{"formula": "Ba6Pt2PdAu", "sg": "R3", "case": "Cu substituting for Pt (site 1 of 2), 1 in 6", "xc": "optPBE-vdW", "density of states within about 0.4 eV of the Fermi energy [states/eV per atom]": 0.628}
{"formula": "Hf₁₂CoPt₃", "sg": "Fm-3, no. 202", "xc": "BEEF-vdW", "density of states within about 0.4 eV of the Fermi energy [states/eV per atom]": 1.164, "ΔH_mix relative to Hf₃Pt (Pm-3n) and Hf₃Co (Pm-3n) [meV/atom]": 0.861}
{"formula": "SrNiSi₂", "sg": "R-3m, no. 166", "case": "antimony on the silicon site (SbSi), 1 of 16 replaced", "xc": "r2SCAN+SOC", "density of states within about 0.4 eV of the Fermi energy [states/eV per atom]": 0.309}
{"formula": "HfAgGe₂", "sg": "P4/nmm, no. 129", "case": "aluminum on the germanium site (AlGe) (next to 4 Ge and 4 Hf), 1 of 16 replaced", "xc": "r2SCAN+SOC", "density of states within about 0.4 eV of the Fermi energy [states/eV per atom]": 0.387}
{"formula": "Cu3Au-type Ni₃Sn", "case": "iridium on the nickel site (IrNi), 16.7% Ir doping", "xc": "PBEsol", "density of states within about 0.4 eV of the Fermi energy [states/eV per atom]": 1.017}
{"formula": "Al₅S₈", "sg": "F-43m, no. 216", "xc": "r2SCAN+D3(BJ)-ATM", "density of states within about 0.4 eV of the Fermi energy [states/eV per atom]": 0.400}
{"formula": "LaPtGeSi", "sg": "P21/m", "case": "As substituting for Ge, 1 in 8", "xc": "HISS", "density of states within about 0.4 eV of the Fermi energy [states/eV per atom]": 0.259}
{"formula": "InSnSe₃", "sg": "P-1, no. 2", "xc": "LDA", "remark": "doubtful: the average over energy may be far from the value at the Fermi level itself, and can even change the other way", "density of states within about 0.4 eV of the Fermi energy [states/eV per atom]": 0.224}
{"formula": "Ti₅Rh", "sg": "P4/mmm, no. 123", "case": "vanadium on the titanium site (next to 1 Rh and 12 Ti), 1 of 20 replaced", "xc": "r2SCAN", "density of states within about 0.4 eV of the Fermi energy [states/eV per atom]": 1.164}
{"formula": "Pd₆Ge₂As", "sg": "P31m, no. 157", "xc": "WC", "density of states within about 0.4 eV of the Fermi energy [states/eV per atom]": 0.263}
{"formula": "HfNi₂As₂", "sg": "P-3m1, no. 164", "case": "cobalt on the nickel site (CoNi), 1 of 12 replaced", "xc": "LDA", "density of states within about 0.4 eV of the Fermi energy [states/eV per atom]": 0.659}
{"formula": "Ru₂CoAgAl₄", "sg": "R-3m, no. 166", "case": "neutral ruthenium-on-silver antisite (RuAg), supercell size: 32 atoms", "xc": "PBEsol", "density of states within about 0.4 eV of the Fermi energy [states/eV per atom]": 0.295}